Calculated properties

Formula & Symmetry & System & Functional & Remark & Result \\
\hline
ordered Hf$_{0.5}$Zr$_{0.5}$O$_{2}$ & Cmmm & In on the Hf site (InHf) & DFT-HSE06 & - & nearest-neighbour distance d$_{NN}$ of In (neighbour: O), charge +1 2.03 angstrom; indium displacement from the lattice site in the +1 charge state 0.33 angstrom; nearest-neighbour distance d$_{NN}$ of In (neighbour: O), charge 0 2.12 angstrom; indium displacement from the lattice site in the 0 charge state 0.11 angstrom; nearest-neighbour distance d$_{NN}$ of In (neighbour: O), charge -1 2.14 angstrom; indium displacement from the lattice site in the -1 charge state 0.00 angstrom \\
monoclinic HfO$_{2}$ & P2$_{1}$/c & In on the Hf site (InHf) & DD-RSH-CAM & - & nearest-neighbour distance d$_{NN}$ of In (neighbour: O), charge +3 2.00 angstrom; indium displacement from the lattice site in the +3 charge state 0.73 angstrom; nearest-neighbour distance d$_{NN}$ of In (neighbour: O), charge +2 2.05 angstrom; indium displacement from the lattice site in the +2 charge state 0.30 angstrom; nearest-neighbour distance d$_{NN}$ of In (neighbour: O), charge +1 2.07 angstrom; indium displacement from the lattice site in the +1 charge state 0.15 angstrom \\
normal spinel MgAl$_{2}$O$_{4}$ & - & In on the Al site (InAl) & DFT-r2SCAN & - & nearest-neighbour distance d$_{NN}$ of In (neighbour: O), charge 0 2.12 angstrom; indium displacement from the lattice site in the 0 charge state 0.00 angstrom; nearest-neighbour distance d$_{NN}$ of In (neighbour: O), charge -2 2.31 angstrom; indium displacement from the lattice site in the -2 charge state 0.40 angstrom \\
t-ZrO$_{2}$ & - & In on the Zr site (InZr) & DFT-r2SCAN & this charge state isn't settled & nearest-neighbour distance d$_{NN}$ of In (neighbour: O), charge +1 2.10 angstrom; indium displacement from the lattice site in the +1 charge state 0.05 angstrom \\